Computed values

Bi diffusion along the coincidence interface of Rh(111) with O-terminated α-quartz SiO2(0001), matched at 13:4 surface cells, rotated by 13.9°, SiO2 strained by -1.5% and -1.5%; RPBE (remark: the same calculation in r2SCAN missed its lab check; an idealized interface); E_m of the substitutional Bi–Rh vacancy pair along [-101]: 2.28 eV; E_m of the substitutional Bi–Rh vacancy pair along [1-21]: 2.28 eV